Computed values

MoSeTe [#187], (0001) biaxial strain, ε = +2.25%
functional: rev-vdW-DF2
cell parameter a: 3.500 angstrom
lattice constant c: 26.92 angstrom
mass per unit volume: 7.035 g cm⁻³
nearest-neighbor distance averaged over all atoms: 2.643 angstrom
minimum distance from Te to its nearest neighbors: 2.730 angstrom
maximum first-shell Te–neighbour separation r_max: 2.739 angstrom

CoPdSi2 [#4], (001) biaxial strain, ε = -0.5%
functional: MACE-MPA-0 (machine-learned potential)
cell volume per atom: 12.3 Å3/atom

α-MnTe [P63/mmc], spins ferromagnetic
functional: GGA-PBE
total magnetic moment per atom: 2.04 μ_B/atom

CdScInO4 [#160]
functional: RPBE
remark: doubtful
harmonic mean of the directional hole effective masses: 2.442 mₑ